Computed values

| compound | case | theory | remark | result |
|---|---|---|---|---|
| a-SiO2 slab with 4.1 surface OH per nm² | reaction O-H* + Ta(NtBu)(NMe2)3 → O-Ta(NHtBu)(NMe2)3* (Ta(NtBu)(NMe2)3 = (tert-butylimido)tris(dimethylamido)tantalum) at a full inhibitor layer of (dimethylamino)trimethylsilane (bound by SiMe3(NMe2) + H* → SiC3H9* + C2H7N; 2.8 per nm²), less one molecule per cell,, 1.45 nm² periodic slab model | r2SCAN+rVV10 | one patch of a glass that a learned potential made; the slab has a lower form | partial charge of the reacting O atom at the transition state from Bader analysis -1.58 e; partial charge of the reacting H atom at the transition state from Bader analysis 0.50 e; partial charge of the reacting Ta atom at the transition state from Bader analysis 2.57 e; partial charge of the reacting N atom at the transition state from Bader analysis -1.33 e |
| a-HfO2 slab with 6.7 surface OH per nm² | reaction HfCl4 → HfCl3* + Cl* at a full inhibitor layer of 1,2-ethanedithiol (bound by ethanedithiol + OH* → C2H5S2* + H2O; 3.3 per nm²), 1.19 nm² periodic slab model | r2SCAN+rVV10 | one patch of a glass that a learned potential made | partial charge of the reacting O atom at the transition state from Bader analysis -1.27 e; partial charge of the reacting Cl atom at the transition state from Bader analysis -0.71 e |